First-principles data

Crystal; Symmetry; Functional; Result
monoclinic C7H8O2S2; #14; HSE06; calculated band gap 3.52 eV
In(SO4)(OH); C2/c; r2SCAN; "nearest neighbours (H–O) 0.97 Å; nearest neighbours (S–O) 1.48 Å; nearest neighbours (In–O) 2.08 Å"
SrPd5Sb3; Cmcm; r2SCAN; "interband ε2 (3 eV) 6.9; interband ε2 (5 eV) 6.5"
triclinic C22H28N2O6; #2; r2SCAN+rVV10; "electrons per atom (filled shells, C 2p) 2.8; band centre from the valence band top (filled shells, C 2p) -5.10 eV; electrons per atom (filled shells, H 1s) 0.6; band centre from the valence band top (filled shells, H 1s) -6.07 eV; electrons per atom (filled shells, O 2p) 4.6; band centre from the valence band top (filled shells, O 2p) -3.61 eV"